Simulation summary

According to r2SCAN+rVV10, amorphous Zn0.62Al0.38O1.19 (remark: a learned potential made the glass) has an ion-clamped dielectric constant of 3.38 and a static dielectric constant ε0 of 11.3.
According to r2SCAN, P on Al's site in amorphous Al3O3N (mean over sites, Fermi level at the valence band's top, against black P and fcc Al) (remark: the same calculation in HSE06 failed its lab check in oxides; a learned potential made the glass) has a formation energy E^f[X^q] at q = +2 of 0.69 eV, a formation energy E^f[X^q] at q = +1 of 3.28 eV, a formation energy E^f[X^q] at q = 0 of 4.61 eV and a formation energy E^f[X^q] at q = -1 of 8.27 eV.
According to r2SCAN+rVV10, amorphous Si0.54Al0.46O1.77 (remark: a learned potential made the glass) has a mean Born effective charge (BEC) on aluminum atoms of 2.73 e, a mean Born effective charge (BEC) on oxygen atoms of -1.67 e and a mean Born effective charge (BEC) on silicon atoms of 3.16 e.
According to r2SCAN+rVV10, amorphous Ge0.12Sb0.19Te0.38Se0.31 (remark: a learned potential made the glass) has an ion-clamped dielectric constant of 12.8 and a static dielectric constant ε0 of 33.0.
According to r2SCAN+rVV10, amorphous Si28Te72 (remark: a learned potential made the glass) has a mass density ρm of 4.546 g cm⁻³, a modulus of elasticity of 15.342 GPa, an average number of nearest neighbors per atom of 2.570, a bond length (mean) of 2.570 Å and an E_form of 0.023 eV per atom.
At the r2SCAN+rVV10 level, amorphous Hf0.45Zr0.37Sc0.18O1.91 (remark: a learned potential made the glass; this method failed its lab check; its conductivities tend to be low) shows an Allen–Feldman thermal conductivity κAF at T = 100 K of 0.439 W/mK, an Allen–Feldman thermal conductivity κAF at T = 150 K of 0.630 W/mK, an Allen–Feldman thermal conductivity κAF at T = 200 K of 0.773 W/mK, an Allen–Feldman thermal conductivity κAF at T = 250 K of 0.874 W/mK, an Allen–Feldman thermal conductivity κAF at T = 400 K of 1.03 W/mK and an Allen–Feldman thermal conductivity κAF at T = 500 K of 1.08 W/mK.
According to r2SCAN+rVV10, amorphous Ge0.24As0.39Se0.37 (remark: a learned potential made the glass; its conductivities tend to be high) has a k_min(300 K) in the Cahill-Pohl model of 0.33 W/mK, a high-T Cahill-Watson-Pohl minimum thermal conductivity of 0.34 W/mK, a longitudinal acoustic (LA) sound velocity vLA of 2.62 km/s and a transverse acoustic velocity of 1.45 km/s.
At the r2SCAN with HSE06's shift level, amorphous silicon calcium aluminum oxynitride (Ca/(Si+Ca+Al) = 0.33, Al/(Si+Ca+Al) = 0.07, N/(N+O) = 0.08) (remark: a learned potential made the glass) shows a theoretical Tauc gap of 6.012 eV and an index of refraction (n) for 633 nm light of 1.626.
At the r2SCAN+rVV10 level, amorphous Si71Ba29 oxide (remark: a learned potential made the glass; this method failed its lab check; its conductivities tend to be low) shows an Allen–Feldman thermal conductivity κAF at T = 600 K of 0.718 W/mK.
At the r2SCAN level, Co0.44Fe0.36P0.2 glass (remark: a learned potential made the glass) shows a phonon heat capacity Cv(100 K) in the harmonic approximation of 0.243 J/(g K), a phonon heat capacity Cv(150 K) in the harmonic approximation of 0.334 J/(g K), a phonon heat capacity Cv(200 K) in the harmonic approximation of 0.384 J/(g K), a phonon heat capacity Cv(250 K) in the harmonic approximation of 0.413 J/(g K), a phonon heat capacity Cv(300 K) in the harmonic approximation of 0.431 J/(g K) and a phonon heat capacity Cv(400 K) in the harmonic approximation of 0.450 J/(g K).
At the r2SCAN+rVV10 level, amorphous aluminum magnesium oxynitride (Mg/(Al+Mg) = 0.1, N/(N+O) = 0.5) (remark: a learned potential made the glass; this method failed its lab check; its conductivities tend to be low) shows an Allen–Feldman thermal conductivity κAF at T = 100 K of 0.576 W/mK, an Allen–Feldman thermal conductivity κAF at T = 150 K of 0.921 W/mK, an Allen–Feldman thermal conductivity κAF at T = 200 K of 1.18 W/mK, an Allen–Feldman thermal conductivity κAF at T = 250 K of 1.37 W/mK, an Allen–Feldman thermal conductivity κAF at T = 400 K of 1.68 W/mK and an Allen–Feldman thermal conductivity κAF at T = 500 K of 1.78 W/mK.
At the r2SCAN level, amorphous Co89Nb11 (remark: a learned potential made the glass) shows a mass density ρm of 8.911 g cm⁻³, an average number of nearest neighbors per atom of 12.6, a bond length (mean) of 2.565 Å and an E_form of 0.090 eV per atom.